First-principles data

r²SCAN predicts that monoclinic ordered ScGa2.5Al0.5O6 (space group #4) has a magnetic moment of 0.00 μB per atom.